Calculated properties

According to DFT-HSE06, Hf₂ZrTi₃N₆ in No. 12 has a ΔHf of -1.8 eV atom⁻¹.
At the DFT-PBEsol level, CsRbSrS₂O₈ in No. 160 shows a ΔHf of -2.1 eV atom⁻¹.
According to PET-OMAD-S (machine-learned potential), Ba₂CaS₃ in No. 71 has a ΔHf of -2.1 eV atom⁻¹.
At the MACE-MPA-0 (machine-learned potential) level, Mg₂ScNbO₆ in No. 12 shows a ΔHf of -3.0 eV atom⁻¹.
At the DFT (LDA) level, Os₂O₅ in No. 12 shows a ΔHf of -1.3 eV atom⁻¹.
According to DFT (LDA), MgCdZn3S5 in R3m (remark: doubtful: it includes the strain energy of another functional's geometry) has a ΔHf of -0.9 eV atom⁻¹.
According to DFT (LDA), BeCd₂ZnTe₄ in No. 82 has a ΔHf of -0.4 eV atom⁻¹.
According to MACE-MPA-0 (machine-learned potential), Heusler TiPd2Sn in Fm-3m has a ΔHf of -0.6 eV atom⁻¹.
According to DFT (LDA), Ba₂CaNbS₆ in No. 12 (remark: doubtful: it includes the strain energy of another functional's geometry) has a ΔHf of -1.6 eV atom⁻¹.
According to mBEEF, Nb2MoO8 in Cm has a ΔHf of -2.6 eV atom⁻¹.
At the DFT-r2SCAN level, Ag₂SnSTe₂ in No. 156 shows a ΔHf of -0.1 eV atom⁻¹.
According to OFR2, SrCa3Ga2 in P4mm has a ΔHf of -0.3 eV atom⁻¹.
At the DFT-r2SCAN level, Ag₂GeSTe₂ in No. 36 shows a ΔHf of -0.1 eV atom⁻¹.
According to RPA@r2SCAN, HfRu₂As₂ in No. 139 has a ΔHf of -0.3 eV atom⁻¹.
At the PET-MAD-S 1.6+D3(BJ) (machine-learned potential) level, Sn2STeSe2 in Cm (remark: doubtful: it relaxed to a cell whose proportions differ from the given one's by over 8%) shows a ΔHf of -0.3 eV atom⁻¹.
At the DFT-PBEsol level, BaSr₃SSe₃ in No. 47 shows a ΔHf of -2.1 eV atom⁻¹.